Simulation summary

- monoclinic AlTeSe4 (P2/m, No. 10): r²SCAN+rVV10 mean Bader basin volume V_Bader of Al 5.5 Å3, mean Bader basin volume V_Bader of Te 20.6 Å3, mean Bader basin volume V_Bader of Se 30.7 Å3